Task: estimate the r²SCAN+rVV10//rev-vdW-DF2 result for the sublimation Zn2(C10H12NO)2(Et)2(s) → Zn2(C10H12NO)2(Et)2(g) (C10H12NO has SMILES CC(C)N=c1cccccc1[O-]) (1 formula unit per primitive cell of the P-1 molecular crystal) (remark: the same calculation in rev-vdW-DF2 missed its lab check on differences between like compounds).
Answer: static energy of sublimation ΔE_sub, phonons and molecular vibrations excluded 191.0 kJ mol⁻¹ and subl. enthalpy (298 K, ΔE_static − 2RT approximation) 186.1 kJ mol⁻¹

Task: estimate the PBE0-D4//rev-vdW-DF2 result for solid C8H12O8Si (SMILES CC(=O)O[Si](OC(C)=O)(OC(C)=O)OC(C)=O) (crystalline molecular solid, P-421c symmetry, primitive-cell Z = 2) (remark: the same calculation in rev-vdW-DF2 missed its lab check on differences between like compounds).
Answer: static energy of sublimation ΔE_sub, phonons and molecular vibrations excluded 120.8 kJ mol⁻¹, enthalpy change on sublimation at 298 K 115.6 kJ mol⁻¹ and dispersion component (D4) of the static energy of sublimation 100.6 kJ mol⁻¹

Q: What does PBE0-D4//rev-vdW-DF2 give for solid-state GeF4 (1 formula unit per primitive cell of the I-43m molecular crystal) (remark: the same calculation in rev-vdW-DF2 missed its lab check on differences between like compounds)?
A: The static energy of sublimation ΔE_sub, phonons and molecular vibrations excluded is 46.1 kJ mol⁻¹, the enthalpy change on sublimation at 298 K is 41.1 kJ mol⁻¹ and the dispersion component (D4) of the static energy of sublimation is 32.2 kJ mol⁻¹.

Q: What does r²SCAN-D4//rev-vdW-DF2 give for solid Ru(C5Me5)(C10H11) (C10H11 has SMILES [CH2-]C(C)=Cc1ccccc1) (crystalline molecular solid, P21/c symmetry, primitive-cell Z = 4) (remark: the same calculation in rev-vdW-DF2 missed its lab check on differences between like compounds)?
A: The static energy of sublimation ΔE_sub, phonons and molecular vibrations excluded is 107.2 kJ mol⁻¹, the subl. enthalpy (298 K, ΔE_static − 2RT approximation) is 102.2 kJ mol⁻¹ and the dispersion component (D4) of the static energy of sublimation is 75.5 kJ mol⁻¹.

Q: What does PBE0-D4//rev-vdW-DF2 give for the sublimation 1/2 Ga2(OtBu)2(Me)2Cl2(s) → GaC5ClH12O(g) (molecular crystal, space group P21/c, 2 formula units per primitive cell) (remark: the same calculation in rev-vdW-DF2 missed its lab check on differences between like compounds)?
A: The static energy of sublimation ΔE_sub, phonons and molecular vibrations excluded is 161.5 kJ mol⁻¹ and the subl. enthalpy (298 K, ΔE_static − 2RT approximation) is 156.5 kJ mol⁻¹.

Q: What does rev-vdW-DF2 give for the sublimation In2(NMe2)4(Me)2(s) → In2(NMe2)4(Me)2(g) (molecular crystal, SG P21/c, 4 f.u./primitive cell, hypothetical packing from the Ga analog, disordered structure modeled as ordered) (remark: this method missed its lab check on differences between like compounds; the real compound may be bridged, and far less volatile; this functional's sublimation energies depend on the pseudopotentials)?
A: The static energy of sublimation ΔE_sub, phonons and molecular vibrations excluded is 113.5 kJ mol⁻¹, the subl. enthalpy (298 K, ΔE_static − 2RT approximation) is 108.5 kJ mol⁻¹, the energy required to separate the crystal into isolated molecules frozen at their crystal geometry is 116.7 kJ mol⁻¹ and the conformational energy change from the in-crystal to the relaxed gas-phase geometry is -3.3 kJ mol⁻¹.

Q: What does r²SCAN+rVV10//rev-vdW-DF2 give for solid C8H20Sb2 (SMILES C[CH2][Sb]([CH2]C)[Sb]([CH2]C)[CH2]C) (molecular crystal, space group P-1, 2 formula units per primitive cell) (remark: the same calculation in rev-vdW-DF2 missed its lab check on differences between like compounds; the crystal's bond lengths may be wrong, to judge by measurements)?
A: The static energy of sublimation ΔE_sub, phonons and molecular vibrations excluded is 112.7 kJ mol⁻¹ and the enthalpy change on sublimation at 298 K is 109.1 kJ mol⁻¹.

Task: estimate the PBE0-D4//rev-vdW-DF2 result for solid C4H9F3Ge (SMILES [CH3][Ge]([CH3])([CH3])[C](F)(F)F) (molecular solid, P21/m, 2 f.u. per primitive cell, assumed isostructural with the silicon analogue) (remark: the same calculation in rev-vdW-DF2 missed its lab check on differences between like compounds).
Answer: static energy of sublimation ΔE_sub, phonons and molecular vibrations excluded 49.7 kJ mol⁻¹, enthalpy change on sublimation at 298 K 44.4 kJ mol⁻¹ and dispersion component (D4) of the static energy of sublimation 46.8 kJ mol⁻¹

Q: What does r²SCAN+rVV10//rev-vdW-DF2 give for the sublimation Ag2(C10H19N2)2(s) → Ag2(C10H19N2)2(g) (C10H19N2 has SMILES CC(C)(C)N=C1CCC(C)(C)[N-]1) (crystalline molecular solid, P21/c symmetry, primitive-cell Z = 2) (remark: the same calculation in rev-vdW-DF2 missed its lab check on differences between like compounds)?
A: The static energy of sublimation ΔE_sub, phonons and molecular vibrations excluded is 169.0 kJ mol⁻¹ and the subl. enthalpy (298 K, ΔE_static − 2RT approximation) is 164.0 kJ mol⁻¹.

Task: estimate the rev-vdW-DF2 result for solid Ti(C18H15As)Cl4 (C18H15As has SMILES c1ccc([As](c2ccccc2)c2ccccc2)cc1) (crystalline molecular solid, P21/c symmetry, primitive-cell Z = 4) (remark: this method missed its lab check on differences between like compounds; this functional's sublimation energies depend on the pseudopotentials).
Answer: static energy of sublimation ΔE_sub, phonons and molecular vibrations excluded 149.7 kJ mol⁻¹, subl. enthalpy (298 K, ΔE_static − 2RT approximation) 144.8 kJ mol⁻¹, energy required to separate the crystal into isolated molecules frozen at their crystal geometry 155.1 kJ mol⁻¹ and conformational energy change from the in-crystal to the relaxed gas-phase geometry -5.3 kJ mol⁻¹

Q: What does r²SCAN+rVV10//rev-vdW-DF2 give for solid Mo(C5H4tBu)2(Se2) (molecular crystal, space group P21/c, 4 formula units per primitive cell) (remark: the same calculation in rev-vdW-DF2 missed its lab check on differences between like compounds)?
A: The static energy of sublimation ΔE_sub, phonons and molecular vibrations excluded is 150.4 kJ mol⁻¹ and the subl. enthalpy (298 K, ΔE_static − 2RT approximation) is 145.4 kJ mol⁻¹.

Q: What does r²SCAN+rVV10//rev-vdW-DF2 give for the sublimation Zn2(S2CNEt2)2(Et)2(s) → Zn2(S2CNEt2)2(Et)2(g) (crystalline molecular solid, P21/c symmetry, primitive-cell Z = 2) (remark: the same calculation in rev-vdW-DF2 missed its lab check on differences between like compounds)?
A: The static energy of sublimation ΔE_sub, phonons and molecular vibrations excluded is 173.2 kJ mol⁻¹ and the enthalpy change on sublimation at 298 K is 170.4 kJ mol⁻¹.